First-principles data

MgZnGeSiN4 (space group P1) by PBEsol+D3 (remark: doubtful: it includes the strain energy of another functional's geometry) → energy of mixing ΔE_mix (reference states: Mg₂GeSiN₄ and Zn₂GeSiN₄, both in space group Pc) -1.555 meV atom⁻¹